First-principles data

[r2SCAN + SOC] monoclinic In3AlN4 [Cm, no. 8], electrons as charge carriers (remark: The undoped crystal's own electrons and holes change the coefficient by 10 μV/K or more up to 10¹⁸ per cm³ at 900 K, and the second set's often at heavier doping and lower temperature too. Those values hang on the gap, and on giving electrons and holes the same relaxation time. r2SCAN usually makes a gap too narrow. HSE06 gives these bands a gap of 1.42 eV): S at carrier concentration 1e+18 cm⁻³ and T = 900 K = -341 uV/K, S at carrier concentration 1e+19 cm⁻³ and T = 900 K = -184 uV/K, S at carrier concentration 1e+20 cm⁻³ and T = 900 K = -68 uV/K
[HSE06 + SOC] tetragonal ZnBeO2 [I-42d, no. 122], electrons as charge carriers: peak relaxation-time-normalized power factor at 300 K = 2.6 ×10¹⁰ W/(m K² s), peak relaxation-time-normalized power factor at 600 K = 7.2 ×10¹⁰ W/(m K² s), peak relaxation-time-normalized power factor at 900 K = 13 ×10¹⁰ W/(m K² s)
[r2SCAN + SOC] TeO2 [C2/c], holes: S at carrier concentration 1e+18 cm⁻³ and T = 600 K = 627 uV/K, S at carrier concentration 1e+19 cm⁻³ and T = 600 K = 429 uV/K, S at carrier concentration 1e+20 cm⁻³ and T = 600 K = 238 uV/K, S at carrier concentration 1e+21 cm⁻³ and T = 600 K = 91 uV/K
[r2SCAN] monoclinic CuGa5S8 [C2, no. 5]: elastic tensor component C11 = 103 GPa, elastic tensor component C12 = 39.8 GPa, elastic tensor component C13 = 11.3 GPa, elastic tensor component C22 = 81.8 GPa, elastic tensor component C23 = 39.5 GPa, elastic tensor component C33 = 103 GPa
[r2SCAN] orthorhombic Ba3Pd2Zn2 [Immm, no. 71]: ω_p (E ∥ a) = 3.4 eV, plasma energy ħω_p in the b direction = 3.2 eV, ω_p (E ∥ c) = 2.5 eV
[r2SCAN] rhombohedral sodium hexafluoroarsenate [R-3, no. 148]: ε(0) = 3.5
[r2SCAN+U] Sr3Ni2O6 [R-3c], at 300 K: phonon frequency below which 50% of the heat is carried = 61 cm⁻¹, phonon frequency below which 90% of the heat is carried = 167 cm⁻¹
[r2SCAN+rVV10] tetragonal GaAlSb2 [P-4m2, no. 115], absolute temperature 300 K: a-axis phonon thermal conductivity κ_ph = 43 W/m-K, κ_L,b = 43 W/m-K, c-axis lattice thermal conductivity = 38 W/m-K